First-principles data

Crystal  System  Functional  Remark  Activation barrier relative to the adsorbed reactants [eV]  Relative TS energy (separated reactants = 0) [eV]  Reverse activation energy relative to the adsorbed products [eV]  Overall activation energy (maximum energy rise from any state to any later state, desorption included) [eV]
amorphous SiO$_{2}$ surface with a coverage of 4.1 OH/nm²  etch step (*O)SiF3 + Cl2(g) → *OCl + SiClF3(g) (Cl2 breaking the last Si-O back bond; once the site has reacted with 1 HF), at the Si that starts bonded to F at 1.56, F at 1.57, F at 1.58 and O at 1.59 Å, whose 1.59 Å bond breaks, 1.45 nm² cell  HSE06-D3(BJ)//r2SCAN+rVV10 with a ωB97M-V cluster correction  r2SCAN+rVV10 missed its lab check on barriers; a lower path may exist; one patch of a glass that a learned potential made; one site of one small amorphous model; the surface is metastable, as it has a lower form  3.85  3.52  2.37  3.85